Calculated properties

Task: estimate the HSE06 on r2SCAN geometries result for an In atom (neighbours O at 2.06, 2.10, 2.12, 2.27, 2.32 and 2.58 Å; nearest metal Zn at 2.97 Å; 3.65 Å from the defect) at interstitial H (charge 0; as H on metal; nearest metals Zn at 1.8 Å, Zn at 1.8 Å, Ga at 2.5 Å, Zn at 2.9 Å and Zn at 3.0 Å) in In-Ga-Zn oxide (amorphous, 1:1:2 metal atomic ratio) (remark: a learned potential made the glass; the structure isn't a minimum in HSE06; this form is never the stable one in HSE06).
Answer: net s spin on the atom (in its PAW sphere) -0.001 electrons, net p spin on the atom (in its PAW sphere) -0.001 electrons and net d spin on the atom (in its PAW sphere) 0.000 electrons